Within RPBE, P diffusion along the (11-23)[1-100] symmetric tilt grain boundary in hcp Ru (remark: the same calculation in r2SCAN missed its lab check) is found to have an excess energy of P on a substitutional site over the most favorable P configuration there of 0.00 eV, an energy of the P–vacancy complex on Ru sites above the most stable P configuration there of 0.96 eV and an energy of interstitial or interstitialcy P above the most favourable P configuration there of 0.03 eV.

Within DFT (r2SCAN), P diffusion in Ir (bulk) (remark: this method missed its lab check) is found to have an excess energy of P on a substitutional site over the most favorable P configuration there of 0.00 eV and an energy of the P–vacancy complex on Ir sites above the most stable P configuration there of 0.58 eV.